Computed values

tungsten monocarbide (WC) [P63/mmc, no. 194], cell parameters taken from WN; r2SCAN; average nearest-neighbor distance ⟨d_NN⟩ 2.195 Å; average distance from the C site to its 6 nearest neighbors 2.195 Å
manganese cobalt telluride MnCo4Te6 [R-3, no. 148], (0001)-plane biaxial strain: -3%, cell clamped out of plane; PBEsol (remark: not the ground state); average nearest-neighbor distance ⟨d_NN⟩ 2.499 Å; smallest first-neighbour distance of tellurium 2.483 Å; longest Te–X distance (X = first-shell neighbor) 2.587 Å
antiperovskite Sr3SnO [Pm-3m], +4.5% shear strain between [110] and [001]; r2SCAN; average nearest-neighbor distance ⟨d_NN⟩ 2.779 Å; smallest first-neighbour distance of tin 3.586 Å; longest Sn–X distance (X = first-shell neighbor) 3.702 Å
HoY2O4I [P4/mmm, no. 123], cell parameters taken from HoBi2O4I; PBEsol; average nearest-neighbor distance ⟨d_NN⟩ 2.371 Å; average distance from the Y site to its 4 nearest neighbors 2.149 Å
In3NP2 [P3m1], +1.6% biaxial strain in the (0001) plane, other dimensions held; r2SCAN; average nearest-neighbor distance ⟨d_NN⟩ 2.383 Å; smallest first-neighbour distance of indium 2.180 Å; longest In–X distance (X = first-shell neighbor) 2.565 Å
caesium hexafluorosilicate (Cs2SiF6) [Fm-3m, no. 225], cell parameters taken from Cs2GeF6; r2SCAN; average nearest-neighbor distance ⟨d_NN⟩ 2.039 Å; average distance from the Si site to its 6 nearest neighbors 1.701 Å
C18H12N2S2 [P-1, no. 2], at 4 gigapascals; r²SCAN+D3(BJ); average nearest-neighbor distance ⟨d_NN⟩ 1.179 Å
zinc aluminum gallium oxide Zn4AlGaO7 [P63/mmc, no. 194], (0001)-plane biaxial strain: +3%, cell clamped out of plane; r2SCAN; average nearest-neighbor distance ⟨d_NN⟩ 1.988 Å; smallest first-neighbour distance of zinc 1.998 Å; longest Zn–X distance (X = first-shell neighbor) 2.004 Å
barium copper gold antimonide Ba4CuAuSb2 [P4/mmm, no. 123], cell parameters taken from Ba4CuAuAs2; HSE06; average nearest-neighbor distance ⟨d_NN⟩ 3.449 Å; average distance from the Sb site to its 8 nearest neighbors 3.450 Å
intermetallic Hf5Zn2Al [I4/mmm, no. 139], cell parameters taken from Ti5Zn2Al; r2SCAN; average nearest-neighbor distance ⟨d_NN⟩ 2.772 Å; average distance from the Hf site to its 12 nearest neighbors 2.831 Å
Sb2Se2Te [R3m, no. 160], shear strain of +1.2% between the [11-20] and [0001] directions; HSE06+D3; average nearest-neighbor distance ⟨d_NN⟩ 2.886 Å; smallest first-neighbour distance of antimony 2.794 Å; longest Sb–X distance (X = first-shell neighbor) 2.998 Å
intermetallic Mn3Rh [P-4m2, no. 115], shear strain of +5.4% between the [001] and [110] directions; PBEsol; average nearest-neighbor distance ⟨d_NN⟩ 2.482 Å; smallest first-neighbour distance of manganese 2.477 Å; longest Mn–X distance (X = first-shell neighbor) 2.659 Å
MgCd3Se3Te [P3m1, no. 156], cell parameters taken from MgZn3Se3Te; PBEsol; average nearest-neighbor distance ⟨d_NN⟩ 2.498 Å; average distance from the Cd site to its 4 nearest neighbors 2.556 Å
Fe2Mg2OTe3 [P-4m2], spins 90° spiral; PBEsol; average nearest-neighbor distance ⟨d_NN⟩ 2.351 Å
tungsten(VI) chloride (WCl6) [R-3, no. 148], shear strain of +2.25% between the [1-100] and [11-20] directions; HSE06+D3; average nearest-neighbor distance ⟨d_NN⟩ 2.280 Å; smallest first-neighbour distance of chlorine 2.279 Å; longest Cl–X distance (X = first-shell neighbor) 2.280 Å
lithium rubidium molybdate (RbLiMoO4) [P31c, no. 159], cell parameters taken from RbLiCrO4; HSE06; average nearest-neighbor distance ⟨d_NN⟩ 1.925 Å; average distance from the Mo site to its 4 nearest neighbors 1.751 Å
strontium metatantalate (SrTa2O6) [C2/m, no. 12], (100)-plane biaxial strain: +1.5%, cell clamped out of plane; HSE06; average nearest-neighbor distance ⟨d_NN⟩ 1.955 Å; smallest first-neighbour distance of tantalum 1.818 Å; longest Ta–X distance (X = first-shell neighbor) 2.217 Å
HfZrTi2O8 [Cm], -2.4% biaxial strain in the (001) plane, other dimensions held; r2SCAN; average nearest-neighbor distance ⟨d_NN⟩ 1.938 Å; smallest first-neighbour distance of zirconium 1.991 Å; longest Zr–X distance (X = first-shell neighbor) 2.121 Å
iron titanium silicide FeTi2Si2 [P4/mbm, no. 127], (100)-plane biaxial strain: +1.5%, cell clamped out of plane; PBEsol; average nearest-neighbor distance ⟨d_NN⟩ 2.407 Å; smallest first-neighbour distance of titanium 2.529 Å; longest Ti–X distance (X = first-shell neighbor) 3.191 Å
C2N2 [Pbca], +2% biaxial strain in the (001) plane, other dimensions held; HSE06+D3; average nearest-neighbor distance ⟨d_NN⟩ 1.153 Å; smallest first-neighbour distance of nitrogen 1.153 Å; longest N–X distance (X = first-shell neighbor) 1.153 Å
iron monoboride (FeB) [Cmcm, no. 63], 120° magnetic spiral; PBEsol; average nearest-neighbor distance ⟨d_NN⟩ 1.964 Å
intermetallic Nb3Mo13 [Amm2, no. 38], (001)-plane biaxial strain: -2.4%, cell clamped out of plane; r2SCAN; average nearest-neighbor distance ⟨d_NN⟩ 2.673 Å; smallest first-neighbour distance of niobium 2.684 Å; longest Nb–X distance (X = first-shell neighbor) 2.741 Å
molybdenum chromium germanide MoCr2Ge [Ama2, no. 40], (010)-plane biaxial strain: -3%, cell clamped out of plane; r2SCAN; average nearest-neighbor distance ⟨d_NN⟩ 2.347 Å; smallest first-neighbour distance of molybdenum 2.306 Å; longest Mo–X distance (X = first-shell neighbor) 2.870 Å
Cr2RhPt [Cmmm], on the lattice of V2RhPt; r2SCAN; average nearest-neighbor distance ⟨d_NN⟩ 2.682 Å; average distance from the Cr site to its 12 nearest neighbors 2.688 Å